First-principles data

CaP4(010) surface [P2_1/c], 10.3 Å slab by DFT-HSE06 => calculated band gap 1.44 eV
Mg5STe3Se [Cm] by DD-PBE0 => calculated band gap 3.05 eV
VFeSb [P63/mmc], (11-20) surface, 8.7 Å film by HSE12s => calculated band gap 0.00 eV
Ca3HfZr2N6 [C2/m], (100) surface, 14.1 Å film by DFT (LDA) => calculated band gap 0.45 eV